Computed values

When palmierite-type Ba3Nb2O8 [R-3m] is calculated with MACE-MPA-0 (machine-learned potential), the E_form is -3.00 eV per atom.